Relaxed structures from a DFT study of these cases:
- an N vacancy with added H near the interface of Si3N4 on the polar faces of GaN
- an N vacancy near the interface of Si3N4 on the polar faces of GaN

They can include metastable forms and reference structures, such as a clean host or a free molecule. Learned potentials proposed many of the starting structures, and made any amorphous part.

A periodic cell (Ga75H22N145Si50, charge +2), relaxed in r2SCAN:
292
Lattice="11.4786 0 0 -0.4415 11.4701 0 -0.2932 -0.2245 23.9293" pbc="T T T"
H 7.19 10.327 0.032
N 10.159 1.227 0.444
N 0.03 6.623 0.551
N 9.182 4.399 0.692
N 6.987 1.971 0.797
N 3.835 2.716 0.848
N 0.757 3.561 0.842
N 6.12 4.982 0.761
N 2.162 8.862 0.834
N 10.534 9.635 0.781
N 4.304 11.1 0.803
N 1.683 0.434 0.85
N 3.051 5.781 0.862
N 8.296 7.355 0.923
N 5.255 8.083 0.892
N 7.407 10.41 1.015
Ga 8.732 2.5 1.244
Ga 10.126 7.84 1.338
Ga 9.224 10.972 1.304
Ga 0.396 1.678 1.36
Ga 5.687 3.177 1.409
Ga 10.947 4.873 1.418
Ga 4.745 6.267 1.407
Ga 1.78 7.035 1.363
Ga 0.834 10.184 1.381
Ga 6.526 0.285 1.459
Ga 3.366 0.906 1.462
Ga 2.576 4.091 1.459
Ga 7.838 5.561 1.451
Ga 6.99 8.618 1.55
Ga 3.91 9.341 1.495
N 0.344 1.755 3.338
N 8.782 2.519 3.265
N 10.956 4.843 3.337
N 10.092 7.856 3.305
N 9.206 10.947 3.29
N 6.522 0.213 3.409
N 3.462 0.963 3.413
N 5.644 3.274 3.37
N 2.56 4.017 3.404
N 7.861 5.559 3.374
N 4.803 6.329 3.382
N 1.684 7.102 3.352
N 3.898 9.375 3.416
N 0.802 10.133 3.363
N 6.987 8.623 3.457
Ga 1.668 0.464 3.971
Ga 10.074 1.251 3.968
Ga 7.002 2.013 3.952
Ga 3.89 2.753 4.017
Ga 0.793 3.527 3.983
Ga 9.199 4.281 3.969
Ga 6.089 5.044 4.012
Ga 3.015 5.819 3.972
Ga -0.063 6.614 3.998
Ga 8.335 7.345 3.997
Ga 5.217 8.093 4.049
Ga 2.11 8.873 4.011
Ga 10.514 9.656 3.955
Ga 7.44 10.437 3.988
Ga 4.333 11.17 4.044
N 10.068 1.25 5.937
N 6.989 2.011 5.932
N 0.796 3.543 5.943
N 9.199 4.298 5.929
N 3.008 5.826 5.947
N 8.319 7.36 5.944
N 10.504 9.664 5.929
N 7.427 10.43 5.948
N 1.67 0.482 5.958
N 3.886 2.773 5.974
N 6.096 5.055 5.963
N -0.081 6.602 5.951
N 5.209 8.112 5.992
N 2.115 8.895 5.974
N 4.329 11.18 5.995
Ga 7.866 5.572 6.548
Ga 6.543 0.233 6.577
Ga 3.439 0.995 6.582
Ga 0.351 1.769 6.574
Ga 8.744 2.521 6.567
Ga 5.656 3.268 6.579
Ga 2.561 4.051 6.59
Ga 10.962 4.813 6.574
Ga 4.766 6.319 6.595
Ga 1.694 7.098 6.57
Ga 10.077 7.883 6.562
Ga 6.986 8.641 6.558
Ga 3.885 9.393 6.588
Ga 0.786 10.172 6.576
Ga 9.185 10.941 6.561
N 3.444 1.009 8.549
N 0.349 1.789 8.55
N 8.738 2.534 8.532
N 5.649 3.265 8.544
N 10.974 4.828 8.538
N 7.858 5.587 8.494
N 1.694 7.109 8.528
N 10.071 7.903 8.52
N 6.973 8.648 8.517
N 3.881 9.391 8.548
N 9.165 10.952 8.529
N 6.525 0.228 8.559
N 2.561 4.058 8.566
N 4.766 6.315 8.56
N 0.78 10.181 8.586
Ga 1.682 0.533 9.142
Ga 9.191 4.337 9.114
Ga 6.115 5.041 9.143
Ga -0.076 6.629 9.129
Ga 8.3 7.367 9.11
Ga 5.217 8.106 9.133
Ga 2.124 8.875 9.132
Ga 10.458 9.683 9.146
Ga 4.3 11.181 9.147
Ga 10.063 1.262 9.153
Ga 6.979 2.015 9.163
Ga 3.882 2.791 9.204
Ga 0.812 3.561 9.224
Ga 2.992 5.836 9.212
Ga 7.41 10.419 9.155
N 9.197 4.382 11.046
N 8.303 7.393 11.036
N 1.681 0.532 11.129
N 10.048 1.271 11.102
N 6.137 4.998 11.106
N -0.079 6.684 11.064
N 5.205 8.085 11.092
N 7.39 10.416 11.147
N 4.268 11.146 11.119
N 6.987 1.996 11.163
N 3.876 2.795 11.175
N 0.818 3.577 11.236
N 2.977 5.878 11.184
N 2.098 8.905 11.151
N 10.438 9.747 11.198
Ga 0.77 10.214 11.41
Ga 6.477 0.21 11.645
Ga 8.779 2.607 11.669
Ga 10.955 4.91 11.66
Ga 7.864 5.635 11.732
Ga 4.808 6.259 11.696
Ga 10.044 7.908 11.723
Ga 6.97 8.604 11.707
Ga 3.887 9.343 11.689
Ga 3.435 1.009 11.833
Ga 0.32 1.774 11.821
Ga 5.649 3.241 11.764
Ga 1.623 7.133 11.845
Ga 9.086 11.037 11.805
Ga 2.591 4.102 11.935
H 3.617 7.643 13.212
H 0.259 1.499 13.35
H 3.568 0.997 13.403
N 9.016 2.954 13.517
N 6.098 0.024 13.593
N 10.836 5.246 13.608
N 5.082 6.091 13.602
N 9.957 7.861 13.622
N 6.961 8.306 13.609
H 4.917 10.797 13.635
N 8.106 5.769 13.654
N 3.893 8.502 13.704
N 2.979 4.317 13.808
N 1.326 7.379 13.777
N 9.061 -0.048 13.902
N 5.616 3.13 13.903
H 0.038 4.589 14.021
H 6.593 3.413 14.063
Si 9.196 4.571 14.095
Si 8.383 7.424 14.168
Si 5.501 7.607 14.24
Si -0.256 6.906 14.296
H 0.519 2.636 14.417
Si 4.584 4.665 14.377
H 9.374 10.89 14.39
Si 5.686 1.429 14.718
Si 8.95 1.698 14.655
Si 2.352 8.395 14.736
Si 7.039 11.149 14.677
N 0.62 3.35 15.143
N 7.359 1.359 15.216
Si 2.222 3.9 15.277
N 1.683 0.62 15.427
Si 1.12 10.362 15.399
N 9.259 4.242 15.747
N 10.836 10.483 15.66
N 10.222 1.745 15.819
N 3.43 2.715 15.823
N 4.742 0.453 15.926
N 5.702 7.657 15.933
N 8.476 7.842 15.875
N -0.381 6.795 16.035
N 6.621 10.163 15.955
N 4.722 4.84 16.102
Si 0.014 0.683 16.185
Si 10.687 3.383 16.173
Si 3.089 1.149 16.268
N 2.833 7.962 16.336
H 9.086 5 16.397
N 1.973 5.245 16.401
Si 7.064 8.569 16.483
Si 9.809 7.567 16.932
Si 4.567 3.346 16.996
Si 4.429 7.898 16.995
Si 5.317 10.847 16.983
N 1.358 10.007 17.115
H 6.534 2.143 17.167
Si 3.46 5.393 17.233
Si 0.517 5.735 17.169
Si -0.324 10.149 17.352
N -0.364 4.172 17.605
N 4.295 9.558 17.583
N 5.725 2.373 17.741
H 6.842 6.016 17.849
Si 2.575 9.117 17.774
N -0.137 0.291 17.943
N 2.588 1.344 17.888
N 10.299 8.889 17.972
N 9.423 6.394 18.104
N 6.865 0.117 18.206
N 3.501 3.979 18.194
N 4.131 6.654 18.164
N 7.098 8.754 18.182
H 2.096 0.573 18.315
N 0.638 6.732 18.608
Si 7.95 5.958 18.817
Si 2.703 2.696 18.935
Si 7.389 10.352 18.919
H 8.664 2.142 18.982
Si 10.085 3.862 19.041
N 9.673 2.186 19.071
Si 5.883 1.264 19.196
Si 10.39 0.667 19.384
N 8.379 4.395 19.36
Si 10.596 6.483 19.393
N 2.174 8.786 19.456
N 9.004 10.661 19.506
Si 10.121 9.27 19.68
Si 6.527 8.102 19.76
Si 4.312 6.238 19.885
N 4.99 -0.127 19.978
N 3.915 2.221 20.045
N 1.361 2.99 19.986
Si 1.628 7.216 20.004
N 10.966 4.939 20.07
N 5.455 4.86 20.186
N 2.594 5.812 20.305
N 7.521 6.83 20.263
N 9.92 7.738 20.339
N 4.924 7.894 20.326
N 6.667 9.731 20.349
N 6.446 2.441 20.399
N 2.162 0.288 20.514
Si 7.136 4.018 20.464
Si 1.155 4.613 20.633
N -0.013 9.866 20.622
Si 1.735 10.03 20.654
Si 3.794 0.693 20.813
Si 4.926 3.323 20.77
Si 4.8 9.7 20.854
N 11.005 0.914 21.123
Si 1.145 1.563 21.068
H -0.372 10.702 21.107
Si 8.716 7.341 21.493
H 0.181 8.2 21.546
N 0.719 7.334 21.591
N 3.154 9.86 21.739
Si 7.285 10.072 21.948
N 8.38 0.265 22.148
N 7.364 4.292 22.193
N 0.785 4.8 22.334
N 8.229 8.72 22.336
N 4.505 3.617 22.407
N 9.561 5.994 22.369
N 5.551 10.134 22.44
H 7.577 0.807 22.492
N 4.092 0.933 22.481
Si 9.814 1.24 22.499
N 10.122 3.012 22.52
N 1.678 2.271 22.551
H 5.478 6.108 22.557
Si -0.153 6.207 22.668
Si 8.972 4.375 22.848
Si 5.777 4.714 22.943
Si 4.069 10.825 22.991
Si 3.426 2.39 23.061
Si 0.38 3.327 23.05
H 1.933 8.637 23.742
H 10.172 9.394 23.688
H 7.946 7.293 23.843
H 4.995 7.916 23.801

A periodic cell (Ga75H22N145Si50, charge +2), relaxed in r2SCAN:
292
Lattice="11.4786 0 0 -0.4415 11.4701 0 -0.2932 -0.2245 23.9293" pbc="T T T"
H 7.194 10.325 0.03
N 10.159 1.222 0.443
N 0.03 6.62 0.552
N 9.182 4.395 0.691
N 1.682 0.43 0.845
N 6.986 1.967 0.794
N 3.835 2.711 0.848
N 0.757 3.556 0.843
N 6.123 4.978 0.762
N 2.161 8.857 0.835
N 10.534 9.631 0.784
N 4.303 11.094 0.8
N 3.05 5.776 0.858
N 8.297 7.352 0.925
N 5.255 8.079 0.891
N 7.407 10.406 1.014
Ga 8.729 2.497 1.25
Ga 10.126 7.837 1.345
Ga 9.224 10.967 1.311
Ga 0.397 1.673 1.364
Ga 5.688 3.173 1.414
Ga 10.947 4.868 1.422
Ga 4.744 6.263 1.41
Ga 1.782 7.03 1.367
Ga 0.834 10.181 1.386
Ga 6.526 0.282 1.461
Ga 3.365 0.901 1.465
Ga 2.578 4.088 1.463
Ga 7.839 5.557 1.455
Ga 3.91 9.336 1.496
Ga 6.989 8.614 1.552
N 0.344 1.751 3.34
N 8.781 2.517 3.268
N 10.955 4.841 3.339
N 10.093 7.854 3.309
N 9.205 10.945 3.294
N 6.521 0.211 3.409
N 3.461 0.96 3.413
N 5.643 3.272 3.372
N 2.56 4.014 3.405
N 7.861 5.556 3.376
N 4.803 6.325 3.382
N 1.684 7.098 3.352
N 3.898 9.372 3.415
N 0.802 10.131 3.364
N 6.987 8.621 3.458
Ga 1.669 0.46 3.978
Ga 10.073 1.249 3.973
Ga 6.999 2.011 3.958
Ga 3.889 2.75 4.023
Ga 0.793 3.525 3.987
Ga 9.198 4.28 3.976
Ga 6.089 5.042 4.017
Ga 3.015 5.817 3.979
Ga -0.062 6.611 4.004
Ga 8.335 7.342 4.003
Ga 2.111 8.87 4.014
Ga 10.515 9.655 3.962
Ga 7.438 10.434 3.994
Ga 4.332 11.167 4.047
Ga 5.217 8.09 4.051
N 10.066 1.251 5.94
N 6.986 2.01 5.935
N 0.795 3.543 5.945
N 9.198 4.3 5.933
N 3.008 5.825 5.949
N 8.319 7.359 5.947
N 10.505 9.664 5.933
N 1.671 0.48 5.962
N 3.886 2.77 5.978
N 6.095 5.054 5.965
N -0.08 6.601 5.954
N 5.208 8.11 5.99
N 2.115 8.892 5.973
N 7.424 10.43 5.952
N 4.327 11.177 5.992
Ga 6.536 0.232 6.585
Ga 3.441 0.99 6.593
Ga 0.353 1.768 6.575
Ga 8.74 2.522 6.57
Ga 5.655 3.269 6.588
Ga 2.561 4.049 6.596
Ga 10.962 4.814 6.581
Ga 7.862 5.572 6.557
Ga 4.765 6.319 6.602
Ga 1.695 7.099 6.579
Ga 10.078 7.881 6.567
Ga 6.983 8.638 6.563
Ga 3.885 9.391 6.593
Ga 0.79 10.169 6.584
Ga 9.183 10.94 6.564
N 0.351 1.79 8.549
N 8.731 2.54 8.534
N 10.973 4.832 8.545
N 7.853 5.591 8.502
N 1.697 7.111 8.534
N 10.073 7.902 8.523
N 6.97 8.645 8.517
N 3.882 9.388 8.543
N 9.163 10.955 8.531
N 6.512 0.229 8.563
N 3.447 1.003 8.556
N 5.647 3.27 8.552
N 2.56 4.055 8.568
N 4.764 6.318 8.56
N 0.786 10.178 8.593
Ga 1.684 0.532 9.146
Ga 10.062 1.272 9.14
Ga 9.187 4.343 9.12
Ga -0.07 6.634 9.141
Ga 8.301 7.371 9.117
Ga 10.463 9.683 9.14
Ga 7.397 10.419 9.143
Ga 6.971 2.014 9.171
Ga 3.881 2.787 9.209
Ga 0.812 3.562 9.227
Ga 6.106 5.05 9.162
Ga 2.995 5.834 9.217
Ga 5.21 8.109 9.151
Ga 2.139 8.873 9.157
Ga 4.291 11.163 9.18
N 8.315 7.402 11.044
N 1.679 0.533 11.136
N 10.046 1.29 11.089
N 9.193 4.393 11.053
N 6.122 5.015 11.125
N -0.067 6.693 11.077
N 5.21 8.087 11.092
N 7.374 10.422 11.13
N 4.252 11.112 11.142
N 6.979 1.995 11.174
N 3.873 2.788 11.179
N 0.813 3.577 11.242
N 2.975 5.868 11.179
N 2.11 8.904 11.163
N 10.441 9.756 11.193
Ga 0.783 10.208 11.406
Ga 6.45 0.203 11.65
Ga 8.769 2.617 11.666
Ga 10.957 4.919 11.657
Ga 7.852 5.647 11.735
Ga 4.78 6.293 11.736
Ga 10.056 7.918 11.727
Ga 6.967 8.608 11.703
Ga 9.072 11.049 11.721
Ga 3.443 0.994 11.834
Ga 0.318 1.773 11.816
Ga 5.642 3.252 11.767
Ga 3.891 9.287 11.844
Ga 2.593 4.101 11.931
Ga 1.658 7.135 11.863
H 0.238 1.482 13.347
H 3.57 1.023 13.416
N 9.016 2.975 13.515
N 6.062 0.018 13.601
N 10.847 5.264 13.616
N 5.074 6.128 13.62
N 9.983 7.907 13.646
N 6.97 8.339 13.606
N 8.129 5.798 13.657
H 4.904 10.755 13.666
N 2.971 4.321 13.809
N 1.36 7.387 13.78
N 3.999 8.694 13.756
N 9.002 0.013 13.859
N 5.594 3.141 13.902
H 0.053 4.607 14.017
H 6.572 3.412 14.073
Si 9.206 4.591 14.093
Si 8.382 7.452 14.158
Si 5.432 7.699 14.197
H 9.346 10.961 14.238
Si -0.222 6.922 14.298
H 0.507 2.621 14.404
Si 4.577 4.702 14.37
Si 2.524 8.353 14.638
Si 5.641 1.43 14.703
Si 8.908 1.725 14.651
Si 7.003 11.162 14.664
N 0.615 3.317 15.146
N 7.323 1.375 15.212
Si 2.216 3.892 15.27
H 10.198 9.786 15.277
Si 1.249 10.316 15.371
N 1.643 0.581 15.474
N 9.256 4.227 15.743
N -0.574 10.406 15.67
N 10.199 1.715 15.82
N 3.408 2.699 15.825
N 4.719 0.446 15.941
N 5.735 7.648 15.91
N 8.511 7.899 15.869
N -0.378 6.794 16.039
N 6.633 10.178 15.959
N 4.704 4.833 16.101
Si 0.005 0.689 16.206
Si 10.683 3.368 16.167
Si 3.075 1.142 16.291
N 2.874 7.931 16.302
H 9.078 4.972 16.407
N 1.959 5.228 16.399
Si 7.065 8.576 16.47
Si 9.814 7.549 16.937
Si 4.551 3.342 16.993
Si 4.469 7.875 16.97
Si 5.314 10.841 16.979
H 6.502 2.125 17.146
N 1.429 9.996 17.105
Si 3.45 5.397 17.224
Si 0.513 5.724 17.168
Si -0.21 10.123 17.447
N -0.375 4.162 17.601
N 4.325 9.533 17.587
N 5.711 2.369 17.74
H 6.84 6.008 17.843
Si 2.626 9.066 17.762
N -0.123 0.264 17.932
N 2.575 1.348 17.904
N 10.33 8.884 17.967
N 9.417 6.39 18.107
N 6.87 0.118 18.203
N 3.49 3.983 18.192
N 4.13 6.652 18.161
N 7.112 8.749 18.177
H 2.147 0.565 18.374
N 0.634 6.717 18.611
H 8.704 2.107 18.772
Si 7.942 5.946 18.817
Si 2.695 2.707 18.941
Si 7.386 10.346 18.913
Si 10.082 3.85 19.041
N 9.677 2.167 19.054
Si 5.891 1.259 19.189
N 8.375 4.379 19.349
Si 10.387 0.656 19.396
Si 10.593 6.47 19.396
N 2.179 8.771 19.443
N 9.006 10.651 19.495
Si 10.11 9.257 19.682
Si 6.529 8.098 19.753
Si 4.315 6.231 19.881
N 4.986 -0.124 19.969
N 1.345 2.987 19.985
Si 1.629 7.205 20.003
N 3.892 2.231 20.061
N 10.957 4.926 20.072
N 5.456 4.854 20.182
N 2.593 5.805 20.305
N 7.519 6.823 20.26
N 9.916 7.729 20.336
N 4.927 7.889 20.322
N 6.666 9.727 20.343
N 6.436 2.431 20.399
N 2.163 0.28 20.512
Si 7.137 4.001 20.461
Si 1.149 4.607 20.637
N -0.007 9.866 20.584
Si 1.747 10.021 20.643
Si 3.795 0.696 20.811
Si 4.922 3.321 20.771
Si 4.801 9.697 20.848
N 11.005 0.909 21.114
Si 1.147 1.56 21.067
H -0.364 10.699 21.078
Si 8.711 7.332 21.493
H 0.174 8.191 21.54
N 0.715 7.329 21.587
N 3.156 9.852 21.731
Si 7.282 10.069 21.945
N 8.38 0.26 22.141
N 7.367 4.282 22.189
N 0.78 4.797 22.335
N 8.231 8.718 22.327
N 4.507 3.614 22.41
N 9.56 5.989 22.367
N 5.551 10.131 22.432
H 7.575 0.805 22.477
N 4.091 0.927 22.479
Si 9.81 1.235 22.506
N 1.678 2.267 22.549
N 10.123 3.005 22.517
H 5.487 6.101 22.553
Si -0.156 6.203 22.675
Si 8.972 4.368 22.849
Si 5.781 4.708 22.945
Si 4.07 10.82 22.99
Si 3.428 2.386 23.063
Si 0.38 3.321 23.054
H 1.931 8.632 23.743
H 10.17 9.39 23.692
H 7.948 7.286 23.844
H 4.996 7.909 23.8

A periodic cell (Ga75H22N145Si50), relaxed in r2SCAN:
292
Lattice="11.4786 0 0 -0.4415 11.4701 0 -0.2932 -0.2245 23.9293" pbc="T T T"
H 7.196 10.323 0.023
N 10.162 1.221 0.439
N 0.034 6.617 0.548
N 9.187 4.394 0.688
N 1.684 0.428 0.84
N 6.989 1.965 0.793
N 3.837 2.709 0.841
N 0.762 3.555 0.836
N 6.128 4.977 0.758
N 2.164 8.855 0.829
N 10.535 9.629 0.778
N 4.307 11.091 0.792
N 3.055 5.776 0.856
N 8.3 7.351 0.92
N 5.259 8.076 0.887
N 7.409 10.404 1.007
Ga 8.735 2.494 1.245
Ga 10.13 7.834 1.342
Ga 9.226 10.968 1.305
Ga 0.398 1.672 1.359
Ga 5.689 3.172 1.408
Ga 10.951 4.868 1.418
Ga 4.749 6.26 1.409
Ga 1.783 7.028 1.365
Ga 0.836 10.18 1.381
Ga 6.527 0.279 1.457
Ga 3.369 0.899 1.456
Ga 2.581 4.086 1.459
Ga 7.843 5.556 1.452
Ga 6.993 8.614 1.55
Ga 3.913 9.336 1.491
N 0.345 1.753 3.332
N 8.783 2.518 3.263
N 10.958 4.843 3.336
N 1.684 7.099 3.348
N 10.094 7.853 3.305
N 9.206 10.946 3.286
N 6.522 0.211 3.403
N 3.463 0.96 3.403
N 5.644 3.273 3.366
N 2.561 4.017 3.402
N 7.863 5.558 3.373
N 4.803 6.328 3.38
N 3.899 9.373 3.408
N 0.803 10.131 3.356
N 6.988 8.621 3.454
Ga 1.67 0.461 3.978
Ga 10.075 1.249 3.974
Ga 7 2.011 3.959
Ga 3.89 2.749 4.022
Ga 0.794 3.524 3.989
Ga 9.199 4.28 3.977
Ga 6.09 5.044 4.02
Ga 3.015 5.82 3.986
Ga -0.061 6.613 4.011
Ga 8.336 7.345 4.009
Ga 2.111 8.871 4.016
Ga 10.516 9.656 3.963
Ga 7.44 10.436 3.998
Ga 4.332 11.167 4.05
Ga 5.217 8.093 4.056
N 1.669 0.483 5.948
N 10.066 1.251 5.932
N 6.986 2.012 5.929
N 0.794 3.545 5.943
N 9.197 4.302 5.929
N 8.317 7.364 5.95
N 10.503 9.667 5.922
N 7.425 10.432 5.947
N 3.884 2.773 5.97
N 6.094 5.059 5.963
N 3.006 5.833 5.953
N -0.079 6.607 5.958
N 5.206 8.117 5.99
N 2.114 8.896 5.963
N 4.324 11.179 5.988
Ga 6.536 0.232 6.594
Ga 3.435 0.992 6.602
Ga 0.352 1.766 6.588
Ga 8.742 2.52 6.577
Ga 5.653 3.271 6.592
Ga 2.561 4.052 6.599
Ga 10.961 4.817 6.587
Ga 7.863 5.576 6.565
Ga 4.766 6.328 6.613
Ga 1.696 7.114 6.601
Ga 10.077 7.893 6.584
Ga 6.98 8.645 6.579
Ga 3.876 9.395 6.611
Ga 0.787 10.172 6.595
Ga 9.186 10.939 6.579
N 3.436 1.008 8.548
N 0.347 1.789 8.547
N 8.732 2.538 8.529
N 5.642 3.276 8.543
N 10.97 4.835 8.543
N 7.853 5.594 8.504
N 10.071 7.918 8.53
N 6.963 8.654 8.524
N 3.865 9.394 8.549
N 9.168 10.953 8.529
N 6.514 0.23 8.554
N 2.559 4.063 8.563
N 4.766 6.33 8.564
N 1.697 7.136 8.553
N 0.78 10.183 8.56
Ga 9.183 4.337 9.129
Ga -0.078 6.643 9.139
Ga 8.298 7.381 9.127
Ga 1.673 0.508 9.184
Ga 10.06 1.263 9.164
Ga 6.968 2.013 9.179
Ga 3.876 2.785 9.215
Ga 0.811 3.558 9.227
Ga 6.103 5.052 9.171
Ga 2.995 5.844 9.215
Ga 5.197 8.129 9.178
Ga 2.113 8.922 9.226
Ga 10.485 9.706 9.204
Ga 7.406 10.43 9.175
Ga 4.288 11.172 9.19
N 8.305 7.398 11.049
N 1.665 0.536 11.111
N 10.041 1.278 11.104
N 6.974 2.002 11.144
N 9.19 4.38 11.058
N 6.116 5.02 11.124
N -0.073 6.691 11.076
N 5.196 8.109 11.114
N 7.38 10.429 11.139
N 4.241 11.131 11.122
N 3.873 2.798 11.177
N 0.815 3.588 11.228
N 2.979 5.871 11.178
N 2.092 8.953 11.206
N 10.438 9.761 11.187
Ga 6.438 0.197 11.707
Ga 8.758 2.593 11.68
Ga 10.953 4.913 11.654
Ga 7.849 5.642 11.738
Ga 4.787 6.309 11.747
Ga 10.05 7.939 11.712
Ga 6.962 8.625 11.719
Ga 3.421 0.987 11.833
Ga 0.329 1.767 11.805
Ga 5.647 3.243 11.776
Ga 1.668 7.173 11.766
Ga 0.753 10.261 11.788
Ga 9.078 11.034 11.814
Ga 2.596 4.096 11.925
Ga 3.896 9.346 11.912
H 0.254 1.542 13.342
H 3.509 1.031 13.4
H 0.706 10.361 13.391
N 6.157 0.069 13.547
N 8.994 2.929 13.534
N 10.841 5.208 13.615
N 5.079 6.116 13.627
N 9.994 7.838 13.625
N 6.972 8.302 13.61
N 8.124 5.762 13.657
N 2.948 4.379 13.824
N 1.429 7.204 13.83
N 3.977 8.652 13.776
N 9.066 -0.054 13.894
N 5.596 3.135 13.89
H 0.031 4.535 14.026
H 1.943 6.321 14.029
H 6.571 3.413 14.068
Si 9.181 4.54 14.098
Si 8.381 7.42 14.16
Si 5.421 7.693 14.211
Si -0.288 6.845 14.316
H 0.523 2.612 14.42
Si 4.596 4.684 14.374
H 9.367 10.89 14.399
Si 5.724 1.351 14.637
Si 6.998 11.139 14.604
Si 8.921 1.665 14.682
Si 2.539 8.467 14.721
N 0.621 3.33 15.146
N 7.362 1.351 15.311
Si 2.225 3.867 15.288
Si 1.105 10.313 15.271
N 1.683 0.584 15.419
N 10.835 10.441 15.65
N 10.229 1.717 15.827
N 3.409 2.694 15.822
N 9.271 4.226 15.754
N 4.748 0.455 15.925
N 5.721 7.637 15.924
N 8.492 7.834 15.868
N 6.646 10.159 15.937
N -0.382 6.761 16.044
N 4.722 4.816 16.105
Si 0.027 0.641 16.161
Si 3.096 1.111 16.249
Si 10.69 3.35 16.172
N 2.877 7.915 16.337
H 9.11 4.99 16.399
N 1.974 5.226 16.404
Si 7.066 8.567 16.45
Si 9.81 7.556 16.93
Si 5.327 10.836 16.931
Si 4.557 3.314 16.985
Si 4.468 7.883 16.997
H 6.473 2.068 17.105
N 1.386 9.983 17.062
Si 3.474 5.384 17.227
Si 0.52 5.704 17.175
Si -0.277 10.115 17.325
N -0.365 4.15 17.608
N 4.319 9.547 17.584
N 5.724 2.353 17.742
Si 2.596 9.103 17.731
H 6.841 5.995 17.846
N -0.123 0.251 17.934
N 2.598 1.326 17.883
N 10.335 8.864 17.967
N 9.422 6.382 18.104
N 6.89 0.098 18.194
N 3.501 3.965 18.191
N 4.158 6.632 18.171
N 7.116 8.733 18.168
H 2.103 0.553 18.303
H 8.758 2.089 18.645
N 0.64 6.7 18.614
Si 7.949 5.939 18.811
Si 2.691 2.684 18.922
Si 7.403 10.33 18.896
Si 10.088 3.838 19.045
N 9.677 2.157 19.075
Si 5.93 1.239 19.168
Si 10.405 0.639 19.363
N 8.38 4.373 19.351
Si 10.594 6.467 19.39
N 2.18 8.772 19.433
N 9.016 10.634 19.502
Si 6.534 8.091 19.74
Si 10.139 9.254 19.663
Si 4.322 6.226 19.879
N 5.001 -0.115 19.971
N 1.33 2.979 19.966
Si 1.638 7.205 19.991
N 3.853 2.246 20.09
N 10.954 4.923 20.076
N 5.462 4.848 20.191
N 2.599 5.8 20.305
N 7.525 6.818 20.257
N 9.927 7.727 20.335
N 4.935 7.884 20.325
N 6.673 9.72 20.334
N 6.428 2.422 20.395
N 2.168 0.274 20.512
Si 7.138 3.988 20.453
Si 1.151 4.6 20.623
N 0 9.848 20.618
Si 1.748 10.017 20.63
Si 3.798 0.7 20.801
Si 4.918 3.314 20.764
Si 4.81 9.698 20.834
N 11.009 0.905 21.113
Si 1.149 1.554 21.053
H -0.36 10.681 21.104
Si 8.718 7.332 21.482
H 0.192 8.192 21.54
N 0.726 7.324 21.588
N 3.166 9.848 21.723
Si 7.29 10.061 21.932
N 8.387 0.252 22.143
N 7.374 4.27 22.186
N 0.786 4.792 22.328
N 8.23 8.708 22.331
N 4.518 3.609 22.412
N 9.564 5.987 22.367
N 5.56 10.128 22.427
H 7.584 0.793 22.488
N 4.095 0.921 22.477
Si 9.821 1.23 22.484
N 1.682 2.265 22.54
N 10.128 3.003 22.516
H 5.501 6.098 22.553
Si -0.149 6.2 22.662
Si 8.978 4.365 22.843
Si 5.79 4.701 22.937
Si 0.386 3.317 23.044
Si 4.075 10.814 22.976
Si 3.432 2.382 23.051
H 1.933 8.629 23.737
H 10.17 9.385 23.686
H 7.953 7.291 23.84
H 5.001 7.908 23.796
